{"compound": "monoclinic HfO2", "space_group": "P2_1/c", "system": "Y–Nb complex (YHf–NbHf)", "method": "DFT (r2SCAN)", "lowest energy found relative to the nearest pair (charge 0, 4.54 Å apart) [eV]": 0.18}
{"compound": "GaN", "system": "P–P complex (PN–PN)", "method": "DFT (r2SCAN)", "lowest energy found relative to the nearest pair (charge 0, 4.5 Å apart) [eV]": -0.08}